DFT results

DFT-r2SCAN run on glassy InGaZnO4, O atom (bonded to 3 In and 1 Ga; 3.75 Å from the defect) at interstitial H (charge -1; as a hydroxyl; nearest metals Zn at 2.4 Å, Ga at 2.4 Å, Zn at 2.7 Å, In at 3.1 Å and In at 3.3 Å) (remark: such values missed their lab check; a learned potential made the glass; metals trap two of the electrons, and in HSE06 such forms are almost never as stable as charge +1; includes a lasting rearrangement of the glass) finished: NQCC C_Q for ¹⁷O = 4.33 MHz, EFG asymmetry parameter η = 0.57